Relaxed structures from a DFT study of SiH3SiH2SiH2 adsorbed on Si-terminated PtSi(011) (axes b < a < c) precovered with 5.1 F per nm²

They can include metastable forms and reference structures, such as a clean host or a free molecule. Learned potentials proposed many of the starting structures, and made any amorphous part.

A slab (F8H7Pt48Si51), relaxed in rev-vdW-DF2 with the first 48 atoms held:
114
Lattice="13.2958 0 0 -5.9615 11.8844 0 0 0 27.5" pbc="T T F"
Si 6.135 1.099 6
Si 12.101 1.52 6
Si 1.321 4.07 6
Si 7.286 4.491 6
Si -3.494 7.041 6
Si 2.472 7.462 6
Si 4.988 10.012 6
Si -2.342 10.433 6
Pt 3.877 0.831 6.859
Pt 8.06 2.352 6.859
Pt -0.938 3.802 6.859
Pt 3.245 5.323 6.859
Pt 7.544 6.773 6.859
Pt -1.569 8.294 6.859
Pt 2.729 9.744 6.859
Pt 6.912 11.265 6.859
Pt 10.164 0.376 7.21
Pt 1.167 1.826 7.21
Pt 5.35 3.347 7.21
Pt 9.648 4.797 7.21
Pt 0.535 6.318 7.21
Pt 4.834 7.768 7.21
Pt -4.279 9.289 7.21
Pt 0.019 10.739 7.21
Si 7.906 0.108 8.069
Si 10.422 2.658 8.069
Si 3.091 3.079 8.069
Si 5.607 5.629 8.069
Si -1.723 6.051 8.069
Si 0.793 8.601 8.069
Si 6.758 9.022 8.069
Si -4.021 11.572 8.069
Si 4.608 0.151 9.099
Si 7.124 2.701 9.099
Si -0.206 3.122 9.099
Si 2.31 5.672 9.099
Si 8.275 6.093 9.099
Si -2.505 8.643 9.099
Si 3.461 9.065 9.099
Si 5.977 11.615 9.099
Pt 0.567 0.984 9.958
Pt 4.866 2.433 9.958
Pt 9.049 3.955 9.958
Pt 0.051 5.405 9.958
Pt 4.234 6.926 9.958
Pt 8.533 8.376 9.958
Pt -0.58 9.897 9.958
Pt 3.719 11.347 9.958
Pt 6.942 0.467 10.269
Pt 11.176 1.952 10.266
Pt 2.128 3.447 10.286
Pt 6.338 4.931 10.263
Pt -2.686 6.402 10.262
Pt 1.555 7.892 10.263
Pt 5.789 9.383 10.265
Pt -3.266 10.863 10.258
Si 2.863 1.294 11.063
Si 8.937 1.645 11.076
Si -1.946 4.254 11.086
Si 6.513 7.235 11.064
Si -0.688 7.586 11.062
Si 1.708 10.205 11.072
Si 7.786 10.558 11.065
Si 4.092 4.636 11.187
Si -0.456 1.2 12.288
Si 5.541 1.628 12.276
Si 8.025 4.155 12.276
Si 0.755 4.576 12.307
Si 3.226 7.105 12.321
Si 9.187 7.559 12.273
Si -1.588 10.126 12.279
Si 4.377 10.527 12.288
Pt 5.689 3.941 13.044
Pt 10.016 5.349 13.038
Pt 0.869 6.892 13.036
Pt 5.21 8.313 13.048
Pt -3.936 9.865 13.045
Pt 3.583 0.412 13.149
Pt 10.51 0.953 13.069
Pt 1.552 2.365 13.058
Pt 7.248 6.346 13.138
Pt -1.809 7.843 13.138
Pt 0.403 11.298 13.064
Pt 7.841 1.877 13.172
Pt -1.228 3.393 13.194
Pt 2.43 9.317 13.156
Pt 6.682 10.79 13.152
Pt 3.008 4.891 13.516
Si 1.314 0.115 14.075
Si 3.851 2.69 14.104
Si 9.785 3.109 14.099
Si -1.066 5.712 14.061
Si 7.46 8.644 14.08
Si 0.158 9.063 14.083
Si 2.652 11.613 14.104
Si 5.028 6.112 14.192
F 1.051 0.182 15.656
F 4.151 2.382 15.653
F 9.549 3.263 15.68
F -0.94 5.692 15.665
F 7.704 8.476 15.655
F -0.093 9.173 15.663
F 2.883 11.435 15.681
H -0.328 3.063 15.788
F 5.135 6.399 15.77
Si 2.276 5.045 15.901
H 1.817 6.45 16.141
Si 0.756 3.466 16.755
H 3.478 4.823 16.76
H 1.577 2.251 17.041
H -0.99 5.495 18.505
Si -0.162 4.283 18.758
H -1.001 3.227 19.397
H 0.959 4.635 19.68

A slab (F8H7Pt48Si51), relaxed in rev-vdW-DF2 with the first 48 atoms held:
114
Lattice="13.2958 0 0 -5.9615 11.8844 0 0 0 27.5" pbc="T T F"
Si 6.135 1.099 6
Si 12.101 1.52 6
Si 1.321 4.07 6
Si 7.286 4.491 6
Si -3.494 7.041 6
Si 2.472 7.462 6
Si 4.988 10.012 6
Si -2.342 10.433 6
Pt 3.877 0.831 6.859
Pt 8.06 2.352 6.859
Pt -0.938 3.802 6.859
Pt 3.245 5.323 6.859
Pt 7.544 6.773 6.859
Pt -1.569 8.294 6.859
Pt 2.729 9.744 6.859
Pt 6.912 11.265 6.859
Pt 10.164 0.376 7.21
Pt 1.167 1.826 7.21
Pt 5.35 3.347 7.21
Pt 9.648 4.797 7.21
Pt 0.535 6.318 7.21
Pt 4.834 7.768 7.21
Pt -4.279 9.289 7.21
Pt 0.019 10.739 7.21
Si 7.906 0.108 8.069
Si 10.422 2.658 8.069
Si 3.091 3.079 8.069
Si 5.607 5.629 8.069
Si -1.723 6.051 8.069
Si 0.793 8.601 8.069
Si 6.758 9.022 8.069
Si -4.021 11.572 8.069
Si 4.608 0.151 9.099
Si 7.124 2.701 9.099
Si -0.206 3.122 9.099
Si 2.31 5.672 9.099
Si 8.275 6.093 9.099
Si -2.505 8.643 9.099
Si 3.461 9.065 9.099
Si 5.977 11.615 9.099
Pt 0.567 0.984 9.958
Pt 4.866 2.433 9.958
Pt 9.049 3.955 9.958
Pt 0.051 5.405 9.958
Pt 4.234 6.926 9.958
Pt 8.533 8.376 9.958
Pt -0.58 9.897 9.958
Pt 3.719 11.347 9.958
Pt 6.942 0.467 10.269
Pt 11.176 1.952 10.266
Pt 2.128 3.447 10.286
Pt 6.338 4.931 10.263
Pt -2.686 6.402 10.262
Pt 1.556 7.892 10.263
Pt 5.789 9.383 10.265
Pt -3.266 10.864 10.259
Si 2.863 1.294 11.063
Si 8.937 1.645 11.076
Si -1.946 4.254 11.088
Si 6.513 7.235 11.064
Si -0.688 7.586 11.062
Si 1.708 10.205 11.072
Si 7.786 10.558 11.065
Si 4.092 4.636 11.187
Si -0.456 1.201 12.288
Si 5.541 1.629 12.276
Si 8.025 4.156 12.275
Si 0.756 4.577 12.306
Si 3.226 7.106 12.321
Si 9.186 7.559 12.273
Si -1.587 10.128 12.279
Si 4.377 10.528 12.288
Pt 5.689 3.942 13.045
Pt 10.016 5.35 13.039
Pt 0.869 6.894 13.035
Pt 5.21 8.314 13.049
Pt -3.936 9.866 13.045
Pt 10.51 0.954 13.069
Pt 1.552 2.366 13.057
Pt 7.248 6.347 13.139
Pt -1.809 7.844 13.137
Pt 0.403 11.3 13.064
Pt 3.584 0.413 13.15
Pt 7.841 1.878 13.172
Pt -1.227 3.395 13.197
Pt 2.43 9.319 13.156
Pt 6.682 10.791 13.152
Pt 3.007 4.892 13.516
Si 1.314 0.115 14.075
Si 3.851 2.691 14.105
Si 9.784 3.11 14.1
Si -1.066 5.715 14.061
Si 7.461 8.645 14.081
Si 0.158 9.065 14.083
Si 2.652 11.614 14.104
Si 5.028 6.112 14.193
F 1.049 0.18 15.655
F 4.15 2.384 15.654
F 9.549 3.264 15.68
F -0.942 5.698 15.665
F 7.704 8.478 15.656
F -0.093 9.174 15.664
F 2.884 11.437 15.681
H -0.328 3.071 15.759
F 5.134 6.398 15.771
Si 2.274 5.051 15.899
H 1.814 6.454 16.14
Si 0.75 3.467 16.737
H 3.468 4.824 16.766
H 1.572 2.251 17.016
H -0.997 5.48 18.507
Si -0.187 4.253 18.744
H -1.046 3.19 19.343
H 0.926 4.569 19.688

A slab (F8H7Pt48Si51), relaxed in rev-vdW-DF2 with the first 48 atoms held:
114
Lattice="13.2958 0 0 -5.9615 11.8844 0 0 0 27.5" pbc="T T F"
Si 6.135 1.099 6
Si 12.101 1.52 6
Si 1.321 4.07 6
Si 7.286 4.491 6
Si -3.494 7.041 6
Si 2.472 7.462 6
Si 4.988 10.012 6
Si -2.342 10.433 6
Pt 3.877 0.831 6.859
Pt 8.06 2.352 6.859
Pt -0.938 3.802 6.859
Pt 3.245 5.323 6.859
Pt 7.544 6.773 6.859
Pt -1.569 8.294 6.859
Pt 2.729 9.744 6.859
Pt 6.912 11.265 6.859
Pt 10.164 0.376 7.21
Pt 1.167 1.826 7.21
Pt 5.35 3.347 7.21
Pt 9.648 4.797 7.21
Pt 0.535 6.318 7.21
Pt 4.834 7.768 7.21
Pt -4.279 9.289 7.21
Pt 0.019 10.739 7.21
Si 7.906 0.108 8.069
Si 10.422 2.658 8.069
Si 3.091 3.079 8.069
Si 5.607 5.629 8.069
Si -1.723 6.051 8.069
Si 0.793 8.601 8.069
Si 6.758 9.022 8.069
Si -4.021 11.572 8.069
Si 4.608 0.151 9.099
Si 7.124 2.701 9.099
Si -0.206 3.122 9.099
Si 2.31 5.672 9.099
Si 8.275 6.093 9.099
Si -2.505 8.643 9.099
Si 3.461 9.065 9.099
Si 5.977 11.615 9.099
Pt 0.567 0.984 9.958
Pt 4.866 2.433 9.958
Pt 9.049 3.955 9.958
Pt 0.051 5.405 9.958
Pt 4.234 6.926 9.958
Pt 8.533 8.376 9.958
Pt -0.58 9.897 9.958
Pt 3.719 11.347 9.958
Pt 6.933 0.473 10.269
Pt 11.171 1.951 10.256
Pt 2.127 3.437 10.265
Pt 6.362 4.923 10.258
Pt 1.539 7.903 10.279
Pt 5.807 9.365 10.269
Pt -3.261 10.872 10.281
Pt -2.708 6.397 10.36
Si -1.938 4.254 11.047
Si 2.858 1.297 11.082
Si 8.923 1.657 11.071
Si 4.116 4.628 11.064
Si -0.7 7.587 11.081
Si 1.695 10.219 11.078
Si 7.791 10.558 11.063
Si 6.541 7.213 11.161
Si -0.428 1.233 12.258
Si 5.526 1.652 12.299
Si 8.019 4.223 12.303
Si 0.711 4.603 12.269
Si 3.179 7.179 12.26
Si 9.183 7.62 12.279
Si -1.611 10.152 12.3
Si 4.335 10.547 12.26
Pt 10.504 0.958 13.018
Pt 5.679 3.988 13.041
Pt 5.153 8.375 13.04
Pt 1.553 2.407 13.069
Pt -1.232 3.384 13.129
Pt 0.857 6.913 13.075
Pt -3.962 9.917 13.09
Pt 6.638 10.86 13.116
Pt 0.38 11.328 13.084
Pt 3.577 0.449 13.191
Pt 7.828 1.921 13.169
Pt 2.999 4.885 13.158
Pt -1.799 7.867 13.172
Pt 2.392 9.355 13.181
Pt 10.007 5.418 13.272
Pt 7.216 6.485 13.421
Si 1.288 0.184 14.101
Si 3.791 2.749 14.104
Si 9.834 3.053 14.091
Si -0.975 5.66 14.094
Si 4.866 6.157 14.086
Si 0.143 9.082 14.116
Si 2.641 11.658 14.099
Si 7.37 8.83 14.16
H 7.401 6.112 15.144
Si 9.066 6.124 15.35
F 0.99 0.311 15.673
F 4.053 2.615 15.683
F 9.722 2.971 15.7
F -0.781 5.534 15.689
F 4.648 6.249 15.678
H 9.428 7.538 15.655
F -0.132 9.204 15.694
F 2.898 11.499 15.676
F 7.393 8.892 15.771
H 7.713 3.919 17.186
Si 8.648 5.058 17.412
H 9.933 4.598 18.015
H 6.346 7.159 17.999
Si 7.625 6.772 18.658
H 8.539 7.947 18.731
H 7.351 6.264 20.035

A slab (F8H7Pt48Si51), relaxed in rev-vdW-DF2 with the first 48 atoms held:
114
Lattice="13.2958 0 0 -5.9615 11.8844 0 0 0 27.5" pbc="T T F"
Si 6.135 1.099 6
Si 12.101 1.52 6
Si 1.321 4.07 6
Si 7.286 4.491 6
Si -3.494 7.041 6
Si 2.472 7.462 6
Si 4.988 10.012 6
Si -2.342 10.433 6
Pt 3.877 0.831 6.859
Pt 8.06 2.352 6.859
Pt -0.938 3.802 6.859
Pt 3.245 5.323 6.859
Pt 7.544 6.773 6.859
Pt -1.569 8.294 6.859
Pt 2.729 9.744 6.859
Pt 6.912 11.265 6.859
Pt 10.164 0.376 7.21
Pt 1.167 1.826 7.21
Pt 5.35 3.347 7.21
Pt 9.648 4.797 7.21
Pt 0.535 6.318 7.21
Pt 4.834 7.768 7.21
Pt -4.279 9.289 7.21
Pt 0.019 10.739 7.21
Si 7.906 0.108 8.069
Si 10.422 2.658 8.069
Si 3.091 3.079 8.069
Si 5.607 5.629 8.069
Si -1.723 6.051 8.069
Si 0.793 8.601 8.069
Si 6.758 9.022 8.069
Si -4.021 11.572 8.069
Si 4.608 0.151 9.099
Si 7.124 2.701 9.099
Si -0.206 3.122 9.099
Si 2.31 5.672 9.099
Si 8.275 6.093 9.099
Si -2.505 8.643 9.099
Si 3.461 9.065 9.099
Si 5.977 11.615 9.099
Pt 0.567 0.984 9.958
Pt 4.866 2.433 9.958
Pt 9.049 3.955 9.958
Pt 0.051 5.405 9.958
Pt 4.234 6.926 9.958
Pt 8.533 8.376 9.958
Pt -0.58 9.897 9.958
Pt 3.719 11.347 9.958
Pt 6.938 0.47 10.273
Pt 11.177 1.945 10.258
Pt 2.125 3.435 10.266
Pt 6.361 4.926 10.265
Pt 1.543 7.901 10.262
Pt 5.794 9.377 10.263
Pt -3.262 10.868 10.274
Pt -2.702 6.399 10.374
Si -1.943 4.251 11.047
Si 2.857 1.294 11.081
Si 8.932 1.652 11.069
Si 4.122 4.615 11.067
Si 6.525 7.232 11.077
Si -0.698 7.587 11.096
Si 1.705 10.211 11.075
Si 7.791 10.559 11.063
Si -0.436 1.224 12.28
Si 5.529 1.626 12.292
Si 8.055 4.203 12.319
Si 0.709 4.587 12.271
Si 3.211 7.147 12.277
Si 9.198 7.566 12.285
Si -1.599 10.129 12.298
Si 4.364 10.531 12.278
Pt 10.508 0.952 13.036
Pt 0.87 6.919 13.029
Pt 5.202 8.334 13.046
Pt 1.552 2.39 13.068
Pt -1.27 3.394 13.136
Pt 5.695 3.937 13.069
Pt 3.014 4.854 13.15
Pt -3.945 9.876 13.073
Pt 6.671 10.822 13.135
Pt 0.393 11.302 13.079
Pt 3.58 0.423 13.178
Pt 7.837 1.9 13.165
Pt 7.245 6.39 13.192
Pt -1.802 7.849 13.201
Pt 2.421 9.332 13.165
Pt 9.967 5.411 13.439
Si 1.304 0.156 14.098
Si 3.798 2.719 14.109
Si 9.809 3.042 14.147
Si -0.946 5.652 14.087
Si 4.947 6.097 14.075
Si 7.42 8.71 14.094
Si 0.165 9.062 14.114
Si 2.647 11.631 14.095
F -0.454 5.46 15.605
F 4.625 6.24 15.644
F 1.016 0.283 15.671
F 4.032 2.576 15.69
F 9.632 2.928 15.745
F 7.502 8.681 15.699
F -0.072 9.174 15.697
F 2.899 11.469 15.671
Si 9.508 6.006 15.81
H -3.712 7.491 15.917
H 6.715 4.353 16.074
H -2.613 5.49 16.572
Si 7.661 5.079 16.975
H 5.869 7.717 17.607
H 8.295 4.068 17.877
Si 6.628 6.681 18.354
H 7.706 7.333 19.156
H 5.71 5.953 19.279

A slab (F8Pt48Si48), relaxed in rev-vdW-DF2 with the first 48 atoms held:
104
Lattice="13.2958 0 0 -5.9615 11.8844 0 0 0 27.5" pbc="T T F"
Si 6.135 1.099 6
Si 12.101 1.52 6
Si 1.321 4.07 6
Si 7.286 4.491 6
Si -3.494 7.041 6
Si 2.472 7.462 6
Si 4.988 10.012 6
Si -2.342 10.433 6
Pt 3.877 0.831 6.859
Pt 8.06 2.352 6.859
Pt -0.938 3.802 6.859
Pt 3.245 5.323 6.859
Pt 7.544 6.773 6.859
Pt -1.569 8.294 6.859
Pt 2.729 9.744 6.859
Pt 6.912 11.265 6.859
Pt 10.164 0.376 7.21
Pt 1.167 1.826 7.21
Pt 5.35 3.347 7.21
Pt 9.648 4.797 7.21
Pt 0.535 6.318 7.21
Pt 4.834 7.768 7.21
Pt -4.279 9.289 7.21
Pt 0.019 10.739 7.21
Si 7.906 0.108 8.069
Si 10.422 2.658 8.069
Si 3.091 3.079 8.069
Si 5.607 5.629 8.069
Si -1.723 6.051 8.069
Si 0.793 8.601 8.069
Si 6.758 9.022 8.069
Si -4.021 11.572 8.069
Si 4.608 0.151 9.099
Si 7.124 2.701 9.099
Si -0.206 3.122 9.099
Si 2.31 5.672 9.099
Si 8.275 6.093 9.099
Si -2.505 8.643 9.099
Si 3.461 9.065 9.099
Si 5.977 11.615 9.099
Pt 0.567 0.984 9.958
Pt 4.866 2.433 9.958
Pt 9.049 3.955 9.958
Pt 0.051 5.405 9.958
Pt 4.234 6.926 9.958
Pt 8.533 8.376 9.958
Pt -0.58 9.897 9.958
Pt 3.719 11.347 9.958
Pt 6.938 0.468 10.27
Pt 11.177 1.955 10.27
Pt 2.124 3.439 10.27
Pt 6.362 4.926 10.27
Pt -2.69 6.41 10.27
Pt 1.548 7.897 10.27
Pt 5.791 9.381 10.27
Pt -3.267 10.868 10.27
Si 2.852 1.295 11.079
Si 8.934 1.644 11.079
Si -1.963 4.266 11.079
Si 4.12 4.615 11.079
Si 6.519 7.238 11.079
Si -0.694 7.586 11.078
Si 1.704 10.209 11.079
Si 7.787 10.557 11.079
Si -0.455 1.205 12.29
Si 5.522 1.62 12.29
Si 8.027 4.176 12.29
Si 0.708 4.591 12.29
Si 3.213 7.147 12.29
Si 9.189 7.562 12.29
Si -1.602 10.119 12.291
Si 4.375 10.533 12.29
Pt 10.496 0.957 13.072
Pt 1.537 2.383 13.072
Pt 5.682 3.928 13.072
Pt 10.019 5.354 13.072
Pt 0.868 6.899 13.072
Pt 5.205 8.325 13.072
Pt -3.947 9.87 13.072
Pt 0.39 11.296 13.072
Pt 3.569 0.417 13.168
Pt 7.827 1.891 13.168
Pt -1.246 3.388 13.168
Pt 3.013 4.862 13.168
Pt 7.236 6.358 13.168
Pt -1.801 7.833 13.168
Pt 2.422 9.33 13.168
Pt 6.68 10.804 13.168
Si 1.302 0.144 14.106
Si 3.786 2.714 14.106
Si 9.783 3.115 14.105
Si -1.028 5.685 14.105
Si 4.969 6.086 14.106
Si 7.453 8.656 14.106
Si 0.155 9.057 14.105
Si 2.639 11.627 14.106
F 1.045 0.277 15.682
F 4.022 2.543 15.682
F 9.527 3.249 15.682
F -0.793 5.516 15.682
F 4.714 6.22 15.682
F 7.688 8.486 15.682
F -0.102 9.191 15.682
F 2.874 11.457 15.682
